We ran r²SCAN+rVV10 on the reaction O-H* + Sn(OMe)4 → O-Sn(OMe)3* + MeOH (first ligand exchange) on α-cristobalite SiO2(101) surface with 4.9 single silanol groups/nm² (1.63 nm² cell) and found that its calculated energy gap of the unreacted thin slab including surface states is 6.71 eV, its calculated thin-slab band gap with surface states for the activated complex is 4.27 eV and its calculated electronic gap of the thin slab model with its surface states following the reaction and release of any volatile product is 4.02 eV.